DFT results

SnGa2NiAg2La3 (Amm2)
functional: BEEF-vdW
remark: doubtful
energy of mixing from La3Ag2NiSn3 and La3Ag2NiGa3 in the P-62m structure: 0.057 meV/atom